DFT results

LaYAgAl (F-43m); r2SCAN; density of states within about 0.2 eV of the Fermi level: 0.832 states/eV per atom; mean Fermi velocity: 2.365 10⁵ m/s
Pd4SiSr (No. 51), neutral vacant silicon site, 24-atom host supercell; PBEsol; density of states within about 0.4 eV of the Fermi level: 0.455 states/eV per atom
Sr2Ca6IrPd (Fm-3m), neutral Pd interstitial, 30-atom cell, from the pure elements; PBEsol; defect formation energy: -0.72 eV
AgCuSc4 (No. 123), gold replacing copper, 1-in-4 replacement; HSE06; substitution energy: -1.30 eV
AgW6 (No. 12), (110) surface plane, slab thickness = 8.1 Å; r2SCAN; density of states within about 0.2 eV of the Fermi level: 0.770 states/eV per atom
AuMg2Sr (No. 63); SOGGA11; density of states within about 0.4 eV of the Fermi level: 0.555 states/eV per atom
iron disilicide (No. 123), osmium replacing iron, 1-in-8 replacement; MACE-MPA-0 (machine-learned potential); substitution energy: 0.50 eV
NiPt3, thin (100)-oriented layer, thickness ≈ 8 Å; r2SCAN (remark: doubtful); work function: 5.45 eV